Computed values

Crystal  Symmetry  Method  Result
Ga2ZnIr3  P4/mmm, No. 123  r2SCAN meta-GGA  density 15.78 g/cm³; energy above the lowest-energy combination of other phases 7 meV atom⁻¹; E_coh 5.16 eV per atom; DOS at EF 0.171 per eV per atom
ordered BiBr1.5Cl1.5  R32, No. 155  HSE06 hybrid DFT  calculated direct band gap 2.82 eV